cesium rubidium lanthanum chloride Cs<sub>2</sub>RbLaCl<sub>6</sub> [C2/m]; r2SCAN+rVV10; effective mass of holes along c*: 5.5 mₑ; b-axis hole mass m<sub>h</sub>,b: 7.2 mₑ; hole effective mass along a: 7.9 mₑ
palladium gallium arsenide Pd<sub>3</sub>GaAs [Pmc2<sub>1</sub>]; r²SCAN; interband ε<sub>2</sub> averaged over 800–2500 nm: 39
lanthanum palladium arsenide La<sub>4</sub>Pd<sub>12</sub>As [Im-3m]; r²SCAN; reflectance trough wavelength: 550 nm; reflectivity at the dip wavelength: 43 %
TiTaCrIr intermetallic [F-43m]; r²SCAN; formation enthalpy: -0.49 eV atom⁻¹
Li<sub>3</sub>TeS<sub>3</sub>Br [R3m]; HSE; computed band gap: 3.10 eV
BaPdAg<sub>2</sub>In intermetallic [Imm2]; r²SCAN; imaginary part of the dielectric constant due to interband transitions at 3 eV: 6.9; imaginary part of the dielectric constant due to interband transitions at 5 eV: 3.6
C<sub>11</sub>H<sub>9</sub>Cl<sub>2</sub>N<sub>3</sub>O<sub>5</sub> [P-1]; HSE; computed direct band gap: 3.55 eV; computed band gap in the presence of spin-orbit coupling: 3.55 eV
CaNi4Bi12 [Im-3]; r2SCAN+rVV10; modulus of elasticity in shear: 23.8 GPa; Young's modulus of elasticity: 64.3 GPa; Poisson ratio (ν): 0.35; D<sub>calc</sub>: 10.4 g cm⁻³; inverse volume compressibility: 71.1 GPa; universal elastic anisotropy index: 0.87